compound, space group, theory, net moment [μB/atom]
orthorhombic Al2 Cu3 La1, #65, r2SCAN meta-GGA, 0.0